First-principles data

| Crystal | System | Theory | Remark | Result |
|---|---|---|---|---|
| NH2/NH-terminated β-Si3N4(0001) (6.0 and 6.0 nm⁻², respectively) | reaction N-H* + AlHMe2 → N-AlMe2* + H2 (first ligand exchange), 1.50 nm² cell | transition-state theory on RPBE//r²SCAN+rVV10 | r2SCAN+rVV10 missed its lab check on barriers | log10 of the rate of crossing the barrier in s⁻¹ (from the gas at 1 Torr, per free site, 300 °C) -5.7; log10 of the rate of crossing the barrier in s⁻¹ (from the gas at 1 Torr, per free site, 400 °C) -5.0; log10 of the rate constant of crossing the barrier in s⁻¹ (from the adsorbed state, 100 °C) -4.3; log10 of the rate constant of crossing the barrier in s⁻¹ (from the adsorbed state, 200 °C) -0.7; log10 of the rate constant of crossing the barrier in s⁻¹ (from the adsorbed state, 300 °C) 1.7; log10 of the rate constant of crossing the barrier in s⁻¹ (from the adsorbed state, 400 °C) 3.3 |
| (110)-oriented GaP with a clean surface | etch step CCl4(g) → CCl3 (near the surface, with no covalent bond to it) + Cl (on 1 Ga) (CCl4 breaking its C-Cl bond), 1.25 nm² cell | transition-state theory on RPBE//r²SCAN+rVV10 | not checked against measurements | log10 of the rate of crossing the barrier in s⁻¹ (from the gas at 1 Torr, per free site, 25 °C) -14.0; log10 of the rate of crossing the barrier in s⁻¹ (from the gas at 1 Torr, per free site, 250 °C) -7.0; log10 of the rate of crossing the barrier in s⁻¹ (from the gas at 1 Torr, per free site, 600 °C) -3.0 |